[r2SCAN+U] Fe2Lu2O7 [Fd-3m]: electrons per atom (filled shells, O 2p) = 5.0, band centre from the Fermi level (filled shells, O 2p) = -3.17 eV
[r2SCAN meta-GGA] Nb2VSi2 [P4/mbm]: magnetisation = 0.14 T, spin polarisation at Fermi level = 46 %
[HSE06 hybrid DFT] C9H10AgNO3 [P21]: computed band gap = 4.39 eV
[r2SCAN+U] Co3Ac4NaO12 [Im-3]: permittivity at 633 nm (ε1) = 4.2, permittivity at 633 nm (ε2) = 2.0
[r2SCAN meta-GGA] MgK2B4N4H20 [I41/a]: distance to the next valence band = 0.00 eV
[r2SCAN meta-GGA] EuAl3CmO7 [Cmm2]: net moment = 0.00 μB per formula unit, spin polarisation at Fermi level = 79 %
[r2SCAN+U] CsNpVBr6 [P312]: nearest neighbours (V–Br) = 2.68 Å, nearest neighbours (Np–Br) = 2.91 Å, nearest neighbours (Cs–Br) = 3.64 Å
[r2SCAN+U+rVV10] SnCrRbCl6 [P312]: volume = 30.7 Å³ per atom
[r2SCAN+U] NbV3P6O24 [P1]: volume = 13.2 Å³ per atom
[r2SCAN meta-GGA] KRuIO6 [P312]: mean Bader basin volume (K) = 20.8 Å³, mean Bader basin volume (Ru) = 11.0 Å³, mean Bader basin volume (I) = 9.3 Å³, mean Bader basin volume (O) = 15.7 Å³
[r2SCAN+rVV10] OsBr6Cl2 [P21/c]: computed band gap = 0.38 eV
[HSE06 hybrid DFT] NpCeS4 [P4/mmm]: computed band gap = 1.64 eV
[r2SCAN meta-GGA] Ba5(BO3)3(CN) [C2221]: mean Bader charge (Ba) = 1.61 e, mean Bader charge (B) = 2.38 e, mean Bader charge (C) = 0.73 e, mean Bader charge (O) = -1.60 e, mean Bader charge (N) = -1.58 e
[r2SCAN meta-GGA] Zn5NbHf6 [Immm]: states at the Fermi level per eV per atom of its element (Hf 5d) = 1.11, states at the Fermi level per eV per atom of its element (Nb 4d) = 0.89, states at the Fermi level per eV per atom of its element (Zn 3d) = 0.022
[r2SCAN meta-GGA] CsCl-type RhYb: colour CIELAB (L*) = 77, colour CIELAB (a*) = 2, colour CIELAB (b*) = 7, colour CIELAB (C*) = 7
[r2SCAN+U] CrIn2SrF8 [P-1]: effective density of valence states at 300 K = 6.8e+20 per cm³, distance to the next valence band of its spin = 0.43 eV, distance to the valence top of the other spin = 0.94 eV